Computed values

At the DD-r²SCAN + one-dimensional multiphonon theory with HSE06 coupling level, Zn on Al's site next to interstitial H in α-Al2O3 (R-3c) (net spin 0 μB at charge 0 and 1 μB at charge -1, in a metastable form at charge -1) (remark: one charge is never the lowest (negative U); one vibration describes it poorly; the carrier changes its orbital on the way; from an extrapolated curve; such values missed their lab check badly, and real capture can be far faster) shows an electron-capture cross section of the 0 charge state at 300 K, direct multiphonon process of 5.9e-20 cm².
At the HSE06 + one-dimensional multiphonon theory level, a bismuth-on-indium substitution (BiIn) in indium phosphide (InP) (M_tot = 0 μ_B at q = +2, M_tot = 1 μ_B at q = +1) (remark: from an extrapolated curve; other routes probably dominate; such values missed their lab check badly, and real capture can be far faster) shows an electron-capture cross section of the +2 charge state at 300 K, direct multiphonon process of 2.9e-21 cm², an electron-capture cross section of the +2 charge state at 150 K, direct multiphonon process of 1.4e-23 cm², an electron-capture cross section of the +2 charge state at 450 K, direct multiphonon process of 1.2e-19 cm², an electron capture coefficient C_n at 300 K by direct multiphonon capture, initial charge state +2 of 1.2e-13 cm³/s and an activation energy of the electron capture cross-section near 300 K, charge state +2 of 0.24 eV.
At the r²SCAN + one-dimensional multiphonon theory with HSE06 coupling level, an osmium-on-cadmium substitution (OsCd) in cadmium telluride (CdTe) (M_tot = 1 μ_B at q = +1, M_tot = 2 μ_B at q = 0) (remark: the spin is unsure; from an extrapolated curve; other routes probably dominate; such values missed their lab check badly, and real capture can be far faster) shows an electron-capture cross section of the +1 charge state at 300 K, direct multiphonon process of 1e-15 cm² and a hole capture cross-section σ_p at 300 K via direct multiphonon emission, defect charge q = 0 before capture of 1.5e-20 cm².
At the DD-r²SCAN + one-dimensional multiphonon theory with HSE06 coupling level, a molybdenum-on-gallium substitution (MoGa) in gallium arsenide (GaAs) (M_tot = 1 μ_B at q = 0, M_tot = 0 μ_B at q = -1) (remark: the spin is unsure; other routes probably dominate; depends on where the coupling is taken; such values missed their lab check badly, and real capture can be far faster) shows an electron-capture cross section of the 0 charge state at 300 K, direct multiphonon process of 1.9e-20 cm².
According to DD-r²SCAN + one-dimensional multiphonon theory with HSE06 coupling, a phosphorus-on-oxygen substitution (PO) in zinc oxide (ZnO) (M_tot = 1 μ_B at q = +4, M_tot = 0 μ_B at q = +3) (remark: it has rearranged away from the named sites; one charge is never the lowest (negative U); the same atoms are lower as another defect; an unsure charge correction; one vibration describes it poorly; from an extrapolated curve; depends on where the coupling is taken; such values missed their lab check badly, and real capture can be far faster) has an electron-capture cross section of the +4 charge state at 300 K, direct multiphonon process of 9.3e-16 cm².
According to HISS + one-dimensional multiphonon theory with HSE06 coupling, a rhenium-on-titanium substitution (ReTi) in tetragonal strontium titanate (I4/mcm) (M_tot = 0 μ_B at q = +3, M_tot = 1 μ_B at q = +2) (remark: depends on the cell's size; may include a distortion of the host itself; depends on where the coupling is taken; such values missed their lab check badly, and real capture can be far faster) has a hole capture cross-section σ_p at 300 K via direct multiphonon emission, defect charge q = +2 before capture of 2.6e-20 cm².
At the HISS + one-dimensional multiphonon theory with HSE06 coupling level, a vacancy of In next to interstitial H in InGaZnO4 (P2/m) (with its cations ordered, on the In site with 6 O neighbours at a mean 2.19 Å, net spin 1 μB at charge +1 and 0 μB at charge 0) (remark: one charge is never the lowest (negative U); from an extrapolated curve; near or past the s-wave limit, so it only shows fast capture; such values missed their lab check badly, and real capture can be far faster) shows a hole capture cross-section σ_p at 300 K via direct multiphonon emission, defect charge q = 0 before capture of 2.2e-14 cm².
According to HISS + one-dimensional multiphonon theory with HSE06 coupling, a sulfur-on-oxygen substitution (SO) in HZO (HfZrO4) (Pc) (O site, 2 Hf + 2 Zr neighbours at a mean 2.19 Å, net moment 0 μB at charge +6 and 1 μB at charge +5) (remark: it has rearranged away from the named sites; one charge is never the lowest (negative U); an unsure charge correction; the carrier moves to other atoms on the way, and a lower barrier may exist; a lower structure may be missing; other routes probably dominate; such values missed their lab check badly, and real capture can be far faster) has an electron-capture cross section of the +6 charge state at 300 K, direct multiphonon process of 1.8e-17 cm².
At the r²SCAN + one-dimensional multiphonon theory with HSE06 coupling level, the oxygen–hydrogen complex (O_i–H_i) in 4H-silicon carbide (P63mc) (spin-polarized, total moment 1 μB at charge state 0 and 0 μB at charge state -1, not the lowest-energy structure but a metastable one at charge state 0) (remark: one charge is never the lowest (negative U); from an extrapolated curve; other routes probably dominate; such values missed their lab check badly, and real capture can be far faster) shows a hole capture cross-section σ_p at 300 K via direct multiphonon emission, defect charge q = -1 before capture of 1.3e-14 cm².
At the HISS + one-dimensional multiphonon theory with HSE06 coupling level, a cobalt-on-titanium substitution (CoTi) in anatase titanium dioxide (spin-polarized, total moment 3 μB at charge state +2 and 2 μB at charge state +1, not the lowest-energy structure but a metastable one at charge state +1) (remark: the same atoms are lower as another defect; the spin is unsure; the carrier changes its orbital on the way; the host also self-traps holes; from an extrapolated curve; such values missed their lab check badly, and real capture can be far faster) shows a hole capture cross-section σ_p at 300 K via direct multiphonon emission, defect charge q = +1 before capture of 5.7e-16 cm².
According to r²SCAN + one-dimensional multiphonon theory with HSE06 coupling, Pd on Zr's site in monoclinic ZrO2 (P21/c) (net spin 1 μB at charge -1 and 0 μB at charge -2, in a metastable form at charge -1) (remark: the carrier changes its orbital on the way; from an extrapolated curve; such values missed their lab check badly, and real capture can be far faster) has an electron-capture cross section of the -1 charge state at 300 K, direct multiphonon process of 8.1e-22 cm².
At the DD-r²SCAN + one-dimensional multiphonon theory with HSE06 coupling level, an yttrium vacancy (VY) in cubic yttrium oxide (Y sublattice position coordinated by 6 O atoms, mean separation 2.28 Å, total spin magnetization 0 μB (charge state -1), 1 μB (charge state -2), metastable state of the -1 defect) (remark: one charge is never the lowest (negative U); a lower electronic state was found; one charge would lose its carrier to a band; the host also self-traps holes; other routes probably dominate; such values missed their lab check badly, and real capture can be far faster) shows a hole capture cross-section σ_p at 300 K via direct multiphonon emission, defect charge q = -2 before capture of 6.1e-18 cm².
According to HSE06 + one-dimensional multiphonon theory, P on Si's site in Si2N2O (Cmc21) (net spin 0 μB at charge +1 and 1 μB at charge 0) (remark: one charge is never the lowest (negative U); such values missed their lab check badly, and real capture can be far faster) has a hole capture cross-section σ_p at 300 K via direct multiphonon emission, defect charge q = 0 before capture of 1.8e-22 cm², a hole capture cross-section σ_p at 150 K via direct multiphonon emission, defect charge q = 0 before capture of 3.8e-23 cm², a hole capture cross-section σ_p at 450 K via direct multiphonon emission, defect charge q = 0 before capture of 1.5e-21 cm², a nonradiative hole capture coefficient at 300 K, direct multiphonon emission, for a centre initially in charge state 0 of 1.4e-15 cm³/s and an activation energy of the hole capture cross section near 300 K for charge state 0 of 0.11 eV.
According to r²SCAN + one-dimensional multiphonon theory with HSE06 coupling, Ge on Si's site next to P on Si's site in beta-Si3N4 (P63/m) (net spin 0 μB at charge +1 and 1 μB at charge 0) (remark: one charge is never the lowest (negative U); such values missed their lab check badly, and real capture can be far faster) has a hole capture cross-section σ_p at 300 K via direct multiphonon emission, defect charge q = 0 before capture of 2.5e-23 cm².
According to HSE06 + one-dimensional multiphonon theory, S on N's site next to interstitial H in wurtzite GaN (P63mc) (net spin 0 μB at charge +2 and 1 μB at charge +1) (remark: one charge is never the lowest (negative U); the pair isn't bound at some charges; from an extrapolated curve; near or past the s-wave limit, so it only shows fast capture; such values missed their lab check badly, and real capture can be far faster) has an electron-capture cross section of the +2 charge state at 300 K, direct multiphonon process of 7.9e-14 cm², an electron-capture cross section of the +2 charge state at 450 K, direct multiphonon process of 1.3e-13 cm², an electron capture coefficient C_n at 300 K by direct multiphonon capture, initial charge state +2 of 2.1e-06 cm³/s and an activation energy of the electron capture cross-section near 300 K, charge state +2 of 0.04 eV.
At the HISS + one-dimensional multiphonon theory with HSE06 coupling level, a nitrogen-on-oxygen substitution (NO) in cubic scandium oxide (Ia-3) (M_tot = 0 μ_B at q = +1, M_tot = 1 μ_B at q = 0) (remark: a lower electronic state was found; the carrier changes its orbital on the way; one vibration describes it poorly; near or past the s-wave limit, so it only shows fast capture; such values missed their lab check badly, and real capture can be far faster) shows a hole capture cross-section σ_p at 300 K via direct multiphonon emission, defect charge q = 0 before capture of 2.3e-14 cm².
At the HISS + one-dimensional multiphonon theory with HSE06 coupling level, vanadium (V, which isn't a vacancy) on Al's site in wurtzite AlN (P63mc) (net spin 2 μB at charge 0 and 3 μB at charge -1) (remark: from an extrapolated curve; other routes probably dominate; such values missed their lab check badly, and real capture can be far faster) shows an electron-capture cross section of the 0 charge state at 300 K, direct multiphonon process of 3.6e-19 cm².
According to HISS + one-dimensional multiphonon theory with HSE06 coupling, P on Ge's site next to P on Ge's site in diamond-cubic Ge (Fd-3m) (net spin 1 μB at charge +1 and 0 μB at charge 0) (remark: the pair isn't bound at some charges; other routes probably dominate; depends on where the coupling is taken; such values missed their lab check badly, and real capture can be far faster) has a hole capture cross-section σ_p at 300 K via direct multiphonon emission, defect charge q = 0 before capture of 1.6e-22 cm².
According to HISS + one-dimensional multiphonon theory with HSE06 coupling, the vacancy–phosphorus complex (VSi–PGe) in zincblende SiGe (atomically ordered alloy, net magnetization 1 μB/cell (q = 0), 2 μB/cell (q = -1)) (remark: the spin is unsure; the carrier changes its orbital on the way; from an extrapolated curve; other routes probably dominate; such values missed their lab check badly, and real capture can be far faster) has a hole capture cross-section σ_p at 300 K via direct multiphonon emission, defect charge q = -1 before capture of 4.9e-18 cm².
At the HSE06 + one-dimensional multiphonon theory level, a vanadium-on-boron substitution in zincblende boron nitride (M_tot = 1 μ_B at q = +1, M_tot = 2 μ_B at q = 0) (remark: from an extrapolated curve; other routes probably dominate; depends on where the coupling is taken; such values missed their lab check badly, and real capture can be far faster) shows a hole capture cross-section σ_p at 300 K via direct multiphonon emission, defect charge q = 0 before capture of 1.3e-23 cm², a hole capture cross-section σ_p at 150 K via direct multiphonon emission, defect charge q = 0 before capture of 1.7e-23 cm², a hole capture cross-section σ_p at 450 K via direct multiphonon emission, defect charge q = 0 before capture of 1.4e-23 cm², a nonradiative hole capture coefficient at 300 K, direct multiphonon emission, for a centre initially in charge state 0 of 1.5e-16 cm³/s and an activation energy of the hole capture cross section near 300 K for charge state 0 of 0.00 eV.
According to HSE06 + one-dimensional multiphonon theory, the germanium–gold complex (GeSi–AuSi) in silicon (Si) (spin-polarized, total moment 3 μB at charge state 0 and 2 μB at charge state -1, not the lowest-energy structure but a metastable one at charge state -1) (remark: the spin is unsure; the pair isn't bound at some charges; from an extrapolated curve; other routes probably dominate; such values missed their lab check badly, and real capture can be far faster) has an electron-capture cross section of the 0 charge state at 300 K, direct multiphonon process of 2e-18 cm², an electron-capture cross section of the 0 charge state at 150 K, direct multiphonon process of 2.6e-19 cm², an electron-capture cross section of the 0 charge state at 450 K, direct multiphonon process of 4.5e-18 cm², an electron capture coefficient C_n at 300 K by direct multiphonon capture, initial charge state 0 of 4.1e-11 cm³/s, an activation energy of the electron capture cross-section near 300 K, charge state 0 of 0.06 eV and a hole capture cross-section σ_p at 300 K via direct multiphonon emission, defect charge q = -1 before capture of 8.4e-22 cm².
According to r²SCAN + one-dimensional multiphonon theory with HSE06 coupling, Ge on Si's site next to interstitial H in alpha-quartz SiO2 (P3221) (net spin 1 μB at charge 0 and 0 μB at charge -1) (remark: it has rearranged away from the named sites; one charge is never the lowest (negative U); such values missed their lab check badly, and real capture can be far faster) has an electron-capture cross section of the 0 charge state at 300 K, direct multiphonon process of 3.7e-17 cm².
According to HSE06 + one-dimensional multiphonon theory, a tantalum-on-gallium substitution (TaGa) in gallium phosphide (GaP) (M_tot = 0 μ_B at q = +2, M_tot = 1 μ_B at q = +1) (remark: other routes probably dominate; such values missed their lab check badly, and real capture can be far faster) has a hole capture cross-section σ_p at 300 K via direct multiphonon emission, defect charge q = +1 before capture of 6.8e-20 cm², a hole capture cross-section σ_p at 150 K via direct multiphonon emission, defect charge q = +1 before capture of 1.6e-20 cm², a hole capture cross-section σ_p at 450 K via direct multiphonon emission, defect charge q = +1 before capture of 1.4e-19 cm², a nonradiative hole capture coefficient at 300 K, direct multiphonon emission, for a centre initially in charge state +1 of 9.8e-13 cm³/s and an activation energy of the hole capture cross section near 300 K for charge state +1 of 0.05 eV.
According to HISS + one-dimensional multiphonon theory with HSE06 coupling, a copper-on-hafnium substitution (CuHf) in hafnium silicate (HfSiO4) (I41/amd) (M_tot = 3 μ_B at q = 0, M_tot = 2 μ_B at q = -1) (remark: the same atoms are lower as another defect; the spin is unsure; a lower electronic state was found; the carrier moves to other atoms on the way, and a lower barrier may exist; near or past the s-wave limit, so it only shows fast capture; such values missed their lab check badly, and real capture can be far faster) has a hole capture cross-section σ_p at 300 K via direct multiphonon emission, defect charge q = -1 before capture of 6.2e-14 cm².
According to HISS + one-dimensional multiphonon theory with HSE06 coupling, a sulfur-on-oxygen substitution (SO) in beta-gallium oxide (C2/m) (O site type: 3 × Ga at mean 1.91 Å, spin polarization 1 μB at q = +3 and 0 μB at q = +2) (remark: one charge is never the lowest (negative U); the host also self-traps holes; the repulsion is overstated; such values missed their lab check badly, and real capture can be far faster) has a hole capture cross-section σ_p at 300 K via direct multiphonon emission, defect charge q = +2 before capture of 3.9e-24 cm².
According to r²SCAN + one-dimensional multiphonon theory with HSE06 coupling, Rh on Ga's site in CuAu-I ordered InGaAs2 (P-4m2) (net spin 1 μB at charge +1 and 2 μB at charge 0) (remark: the spin is unsure; other routes probably dominate; depends on where the coupling is taken; such values missed their lab check badly, and real capture can be far faster) has an electron-capture cross section of the +1 charge state at 300 K, direct multiphonon process of 9.1e-21 cm².
At the HSE06 + one-dimensional multiphonon theory level, the titanium–fluorine complex (TiHf–FO) in baddeleyite-type hafnium oxide (O sublattice position coordinated by 3 Hf atoms, mean separation 2.08 Å, total spin magnetization 0 μB (charge state +1), 1 μB (charge state 0), metastable state of the 0 defect) (remark: other routes probably dominate; depends on where the coupling is taken; such values missed their lab check badly, and real capture can be far faster) shows an electron-capture cross section of the +1 charge state at 300 K, direct multiphonon process of 1.7e-16 cm², an electron-capture cross section of the +1 charge state at 150 K, direct multiphonon process of 1.2e-16 cm², an electron-capture cross section of the +1 charge state at 450 K, direct multiphonon process of 3.8e-16 cm², an electron capture coefficient C_n at 300 K by direct multiphonon capture, initial charge state +1 of 1.6e-09 cm³/s and an activation energy of the electron capture cross-section near 300 K, charge state +1 of 0.04 eV.
At the r²SCAN + one-dimensional multiphonon theory with HSE06 coupling level, a gold-on-tin substitution (AuSn) in cassiterite (tin dioxide) (M_tot = 1 μ_B at q = 0, M_tot = 2 μ_B at q = -1) (remark: the spin is unsure; one charge would lose its carrier to a band; from an extrapolated curve; other routes probably dominate; depends on where the coupling is taken; such values missed their lab check badly, and real capture can be far faster) shows a hole capture cross-section σ_p at 300 K via direct multiphonon emission, defect charge q = -1 before capture of 2.2e-21 cm².
At the HSE06 + one-dimensional multiphonon theory level, a boron-on-beryllium substitution (BBe) in wurtzite beryllium oxide (P63mc) (spin-polarized, total moment 1 μB at charge state -2 and 0 μB at charge state -3, not the lowest-energy structure but a metastable one at charge state -3) (remark: it has rearranged away from the named sites; one charge is never the lowest (negative U); the repulsion is overstated; depends on where the coupling is taken; such values missed their lab check badly, and real capture can be far faster) shows an electron-capture cross section of the -2 charge state at 300 K, direct multiphonon process of 2.9e-21 cm², an electron-capture cross section of the -2 charge state at 150 K, direct multiphonon process of 4.3e-23 cm², an electron-capture cross section of the -2 charge state at 450 K, direct multiphonon process of 2.2e-20 cm², an electron capture coefficient C_n at 300 K by direct multiphonon capture, initial charge state -2 of 4.4e-14 cm³/s and an activation energy of the electron capture cross-section near 300 K, charge state -2 of 0.14 eV.